Computed values

* BrRhTe in P3m1, no. 156, point defect Pd$_{\mathrm{Rh}}$, sublattice concentration 1/9: DFT-LDA (remark: doubtful) total magnetization of the cell 0.001 μ_B, largest local spin magnetic moment μ$_{spin}$ 0.000 μ_B
* BaMg2MnSe4 in Cmcm, neutral Mg vacancy, 32-atom cell: DFT (PBEsol) (remark: doubtful: it relaxed to a cell whose proportions differ from the given one's by over 8%) total magnetization of the cell 0.664 μ_B, largest local spin magnetic moment μ$_{spin}$ 3.845 μ_B
* BHO$_{4}$Zn$_{2}$ in P2$_{1}$, no. 4, point defect V$_{\mathrm{Zn}}^{0}$ (site 2 of 2), supercell size: 32 atoms: DFT (r2SCAN) total magnetization of the cell 2 μ_B, largest local spin magnetic moment μ$_{spin}$ 0.326 μ_B
* antifluorite Mg2Ge in Fm-3m, P substituting for Mg, 1 in 16: r2SCAN+rVV10 (remark: doubtful) total magnetization of the cell 0.315 μ_B, largest local spin magnetic moment μ$_{spin}$ 0.108 μ_B
* chromium oxide CrO$_{2}$ in Pnma, no. 62, point defect S$_{\mathrm{O}}$ (site 2 of 2), 12.5% S-doped: DFT (r2SCAN) (remark: doubtful: the k-mesh, or the interpolation on it, may be too coarse) total magnetization of the cell 8.495 μ_B
* BeS$_{4}$Te$_{3}$Zn$_{6}$ in Cm, no. 8, point defect Cu$_{\mathrm{Zn}}$ (site 3 of 6), sublattice concentration 1/12: DFT (r2SCAN) (remark: doubtful) total magnetization of the cell 0.250 μ_B, largest local spin magnetic moment μ$_{spin}$ 0.073 μ_B
* zinc-blende ZnS in F-43m, Co substituting for Zn, 1 in 27: DFT (PBEsol) total magnetization of the cell 3 μ_B, largest local spin magnetic moment μ$_{spin}$ 2.159 μ_B
* Cd$_{2}$Mg$_{2}$S$_{3}$Se in R3m, no. 160, point defect V$_{\mathrm{Mg}}^{0}$ (next to 3 S and 1 Se), supercell size: 32 atoms: DFT-LDA (remark: doubtful) total magnetization of the cell 0.000 μ_B
* CuBSSe in I212121, As substituting for S, 1 in 8: DFT (r2SCAN) total magnetization of the cell 1 μ_B, largest local spin magnetic moment μ$_{spin}$ 0.145 μ_B
* ordered GaP$_{0.75}$As$_{0.25}$ in P222$_{1}$, no. 17, point defect Ge$_{\mathrm{As}}$, sublattice concentration 1/4: DFT-LDA (remark: doubtful) total magnetization of the cell 0.000 μ_B, largest local spin magnetic moment μ$_{spin}$ 0.000 μ_B
* eta-Mn3N2 in I4/mmm, V substituting for Mn (5-fold site), 16.7% V: hybrid DFT (HSE06) (remark: not the ground state; doubtful) total magnetization of the cell 17.87 μ_B, largest local spin magnetic moment μ$_{spin}$ 3.942 μ_B
* ordered Ga$_{0.875}$Al$_{0.125}$P in Pm, no. 6, point defect V$_{\mathrm{P}}^{0}$ (site 4 of 6), supercell size: 32 atoms: DFT-LDA (remark: doubtful: the moment doesn't fit the electron count, so bands are partly filled on this k-mesh) total magnetization of the cell 0.746 μ_B, largest local spin magnetic moment μ$_{spin}$ 0.087 μ_B
* hafnium platinum sulfide Hf$_{3}$PtS$_{8}$, point defect V$_{\mathrm{Hf}}^{0}$ (site 1 of 2) in a sheet, supercell size: 36 atoms: DFT (r2SCAN) (remark: doubtful: the moment doesn't fit the electron count, so bands are partly filled on this k-mesh) total magnetization of the cell 3.512 μ_B, largest local spin magnetic moment μ$_{spin}$ 0.426 μ_B
* ordered Cs$_{0.75}$K$_{0.25}$Cl in Cmmm, no. 65, point defect V$_{\mathrm{Cs}}^{0}$ (site 1 of 2), supercell size: 32 atoms: DFT (PBEsol) total magnetization of the cell 0.962 μ_B, largest local spin magnetic moment μ$_{spin}$ 0.093 μ_B
* GeI$_{2}$La$_{2}$ in R$\bar{3}$m, no. 166, point defect Te$_{\mathrm{I}}$, 7.14% Te-doped: DFT-LDA (remark: doubtful) total magnetization of the cell 0.000 μ_B, largest local spin magnetic moment μ$_{spin}$ 0.000 μ_B
* lithium strontium niobium oxide LiSr$_{3}$NbO$_{6}$ in R$\bar{3}$c, no. 167, point defect Pt$_{\mathrm{Li}}$, sublattice concentration 1/4: DFT (PBEsol) total magnetization of the cell 1 μ_B, largest local spin magnetic moment μ$_{spin}$ 0.451 μ_B
* paraelectric Al$_{2}$BaO$_{4}$, point defect H$_{\mathrm{O}}$ (5-fold site), sublattice concentration 1/24: vdW-DF2 total magnetization of the cell 0.926 μ_B, largest local spin magnetic moment μ$_{spin}$ 0.017 μ_B
* M-type LuTaO4 in C2/c, Hf substituting for Lu, 1 in 4: DFT-LDA (remark: doubtful) total magnetization of the cell 0.065 μ_B, largest local spin magnetic moment μ$_{spin}$ 0.031 μ_B
* TeO3 in R-3c, Li substituting for Te, 1 in 8: PBEsol+SOC total magnetization of the cell 4.999 μ_B, largest local spin magnetic moment μ$_{spin}$ 0.559 μ_B, magnitude of the largest atomic orbital magnetic moment 0.005 μ_B
* Al$_{4}$Ga$_{4}$Se$_{5}$Te$_{3}$ in P3m1, no. 156, point defect Sb$_{\mathrm{Te}}$ (site 1 of 3), sublattice concentration 1/9: rVV10 (remark: doubtful) total magnetization of the cell 0.345 μ_B, largest local spin magnetic moment μ$_{spin}$ 0.045 μ_B
* HfSe3 in P21/m, Cr substituting for Hf, 1 in 8: DD-RSH-CAM total magnetization of the cell 2 μ_B, largest local spin magnetic moment μ$_{spin}$ 3.355 μ_B
* ordered In$_{0.75}$Ga$_{0.25}$P in R3m, no. 160, point defect V$_{\mathrm{P}}^{0}$ (site 3 of 8), supercell size: 48 atoms: DFT (r2SCAN) (remark: doubtful) total magnetization of the cell 1 μ_B
* lithium copper chloride Li$_{3}$CuCl$_{4}$ in R3m, no. 160, point defect V$_{\mathrm{Cl}}^{0}$ (site 3 of 4), supercell size: 32 atoms: DFT (PBEsol) total magnetization of the cell 1 μ_B, largest local spin magnetic moment μ$_{spin}$ 0.040 μ_B
* In3AlP2As2 in C2, neutral Al-on-As antisite, 32-atom cell: DFT (r2SCAN) (remark: doubtful: the moment doesn't fit the electron count, so bands are partly filled on this k-mesh) total magnetization of the cell 0.667 μ_B, largest local spin magnetic moment μ$_{spin}$ 0.115 μ_B
* Ag$_{2}$CaF$_{8}$Ge in Cmmm, no. 65, point defect Ge$_{\mathrm{Ag}}^{0}$, supercell size: 24 atoms: DFT (PBEsol) (remark: doubtful) total magnetization of the cell 0.482 μ_B, largest local spin magnetic moment μ$_{spin}$ 0.152 μ_B
* calcium tin oxide Ca$_{2}$SnO$_{4}$ in Pbam, no. 55, point defect Ag$_{\mathrm{Ca}}$, sublattice concentration 1/8: Hartree-Fock total magnetization of the cell 1 μ_B, largest local spin magnetic moment μ$_{spin}$ 0.791 μ_B
* InGaZnO4 in R3m, Ca substituting for In, 1 in 4: DFT (r2SCAN) total magnetization of the cell 1 μ_B, largest local spin magnetic moment μ$_{spin}$ 0.076 μ_B
* Ba2SrSeO6 in Fm-3m, As substituting for O, 1 in 24: r2SCAN+D3(BJ) total magnetization of the cell 1 μ_B, largest local spin magnetic moment μ$_{spin}$ 0.317 μ_B
* O$_{9}$Te$_{4}$ in R$\bar{3}$, no. 148, point defect Fe$_{\mathrm{Te}}$ (6-fold site), sublattice concentration 1/8: r2SCAN+rVV10 (remark: doubtful: the moment doesn't fit the electron count, so bands are partly filled on this k-mesh) total magnetization of the cell 3.546 μ_B, largest local spin magnetic moment μ$_{spin}$ 2.590 μ_B
* CaAuP in P63/mmc, Sn substituting for P, 1 in 8: DFT-LDA (remark: doubtful) total magnetization of the cell 0.474 μ_B, largest local spin magnetic moment μ$_{spin}$ 0.030 μ_B
* perovskite CaO$_{3}$Ti in Pnma, no. 62, point defect Mo$_{\mathrm{Ti}}$, 12.5% Mo-doped: DFT (PBEsol) (remark: doubtful) total magnetization of the cell 0.444 μ_B
* cobalt gallium boride Co$_{21}$Ga$_{2}$B$_{6}$ in Fm$\bar{3}$m, no. 225, point defect Ir$_{\mathrm{Co}}$ (next to 2 B), sublattice concentration 1/21: DFT (r2SCAN) (remark: doubtful) total magnetization of the cell 24.31 μ_B